{"formula": "W₃ReGeAs₅", "sg": "Cm", "xc": "DFT-r2SCAN", "cell volume per atom [Å³ per atom]": 17}
{"formula": "Y3Ni7B2", "sg": "R-3m", "xc": "DFT-r2SCAN", "cell volume per atom [Å³ per atom]": 13}